Computed values

r²SCAN run on KLuZnS3 (space group Cmcm, #63) finished: magnitude of the Lu quadrupole coupling constant = 999 MHz, highest NQR transition frequency for Lu = 212 MHz, EFG tensor eigenvalue V_zz for Zn = -4.29 ×10²¹ V/m², quadrupole asymmetry parameter for zinc = 0.23, magnitude of the Zn quadrupole coupling constant = 12.7 MHz, highest NQR transition frequency for Zn = 3.76 MHz
r²SCAN run on SrAcScO4 (space group I4mm, #107) finished: magnitude of the Sc quadrupole coupling constant = 23.5 MHz, highest NQR transition frequency for Sc = 5.04 MHz, EFG tensor eigenvalue V_zz for Ac = -30.0 ×10²¹ V/m², quadrupole asymmetry parameter for actinium = 0.00
r²SCAN+rVV10 run on InZrBr5 (space group C2/c, #15) finished: magnitude of the Zr quadrupole coupling constant = 63.5 MHz, highest NQR transition frequency for Zr = 18.6 MHz
r²SCAN run on Ca2MgNi9 (space group R-3m) finished: magnitude of the Mg quadrupole coupling constant = 6.35 MHz, highest NQR transition frequency for Mg = 1.91 MHz
r²SCAN run on CaRuSi2 (space group P21/m) finished: magnitude of the Ru quadrupole coupling constant = 49.1 MHz, highest NQR transition frequency for Ru = 14.5 MHz
r²SCAN+U run on MnGeF6 (space group P21/c) finished: magnitude of the Ge quadrupole coupling constant = 0.895 MHz, highest NQR transition frequency for Ge = 0.148 MHz
r²SCAN+U run on Ba2CuRuO6 (space group I4/mmm) finished: magnitude of the Cu quadrupole coupling constant = 104 MHz, highest NQR transition frequency for Cu = 52.0 MHz, EFG tensor eigenvalue V_zz for Ru = -6.43 ×10²¹ V/m², quadrupole asymmetry parameter for ruthenium = 0.00, magnitude of the Ru quadrupole coupling constant = 71.5 MHz, highest NQR transition frequency for Ru = 21.4 MHz
r²SCAN run on Ru2ZnP (space group Cmcm, #63) finished: magnitude of the Zn quadrupole coupling constant = 3.08 MHz, highest NQR transition frequency for Zn = 0.891 MHz, EFG tensor eigenvalue V_zz for P = -2.79 ×10²¹ V/m², quadrupole asymmetry parameter for phosphorus = 0.03
r²SCAN run on ZnGa6Al (space group Amm2, #38) finished: magnitude of the Al quadrupole coupling constant = 3.11 MHz, highest NQR transition frequency for Al = 0.884 MHz
r²SCAN+U run on CrPaSb2O8 (space group Cmmm, #65) finished: magnitude of the Sb quadrupole coupling constant = 63.9 MHz, highest NQR transition frequency for Sb = 17.6 MHz
r²SCAN run on Lu3Ru2Cu (space group P4/mmm) finished: magnitude of the Cu quadrupole coupling constant = 16.5 MHz, highest NQR transition frequency for Cu = 8.26 MHz
r²SCAN run on La14MgAl (space group P4/mmm, #123) finished: magnitude of the Al quadrupole coupling constant = 0.840 MHz, highest NQR transition frequency for Al = 0.252 MHz
r²SCAN run on HfTiRh2 (space group Cmcm, #63) finished: magnitude of the Ti quadrupole coupling constant = 4.91 MHz, highest NQR transition frequency for Ti = 1.05 MHz, EFG tensor eigenvalue V_zz for Rh = 2.43 ×10²¹ V/m², quadrupole asymmetry parameter for rhodium = 0.71
r²SCAN run on GeTaS2 (space group P6_3/mmc, #194) finished: magnitude of the Ta quadrupole coupling constant = 766 MHz, highest NQR transition frequency for Ta = 164 MHz, EFG tensor eigenvalue V_zz for S = 2.48 ×10²¹ V/m², quadrupole asymmetry parameter for sulfur = 0.00, magnitude of the S quadrupole coupling constant = 4.16 MHz, highest NQR transition frequency for S = 2.08 MHz
r²SCAN run on Cu2MgSn3S8 (space group R-3m) finished: magnitude of the Mg quadrupole coupling constant = 0.053 MHz, highest NQR transition frequency for Mg = 0.016 MHz, EFG tensor eigenvalue V_zz for Sn = 5.20 ×10²¹ V/m², quadrupole asymmetry parameter for tin = 0.06
r²SCAN run on Zr3ZnS (space group Cmcm, #63) finished: magnitude of the S quadrupole coupling constant = 2.66 MHz, highest NQR transition frequency for S = 1.35 MHz
r²SCAN run on ZnHfN2 (space group I-42d, #122) finished: magnitude of the Hf quadrupole coupling constant = 595 MHz, highest NQR transition frequency for Hf = 127 MHz, EFG tensor eigenvalue V_zz for N = -3.20 ×10²¹ V/m², quadrupole asymmetry parameter for nitrogen = 0.69, magnitude of the N quadrupole coupling constant = 1.58 MHz, highest NQR transition frequency for N = 1.46 MHz
r²SCAN run on BaNi4In6 (space group I-42m) finished: magnitude of the Ni quadrupole coupling constant = 9.37 MHz, highest NQR transition frequency for Ni = 4.69 MHz
r²SCAN run on Li2ZnN2H2 (space group Pbcn, #60) finished: magnitude of the N quadrupole coupling constant = 2.44 MHz, highest NQR transition frequency for N = 2.44 MHz, EFG tensor eigenvalue V_zz for H = 3.70 ×10²¹ V/m², quadrupole asymmetry parameter for hydrogen = 0.05, magnitude of the H quadrupole coupling constant = 0.256 MHz, highest NQR transition frequency for H = 0.195 MHz
r²SCAN run on LuPtGa (space group Pnma, #62) finished: magnitude of the Ga quadrupole coupling constant = 36.6 MHz, highest NQR transition frequency for Ga = 18.4 MHz
r²SCAN run on Ca2Rh4ZnSb3 (space group P-4m2) finished: magnitude of the Zn quadrupole coupling constant = 3.22 MHz, highest NQR transition frequency for Zn = 0.966 MHz
r²SCAN run on Mg2Rh3Al (space group Cmmm, #65) finished: magnitude of the Al quadrupole coupling constant = 2.65 MHz, highest NQR transition frequency for Al = 0.794 MHz
r²SCAN+rVV10 run on Cs3Sm3ZrS8 (space group R-3m, #166) finished: magnitude of the Zr quadrupole coupling constant = 4.74 MHz, highest NQR transition frequency for Zr = 1.42 MHz
r²SCAN run on YCoNiB2 (space group I-4m2, #119) finished: magnitude of the B quadrupole coupling constant = 0.785 MHz, highest NQR transition frequency for B = 0.404 MHz